Calculations on C6H4BrN3 (Fdd2) with r²SCAN+D3(BJ) yield a formation energy of 0.11 eV/atom.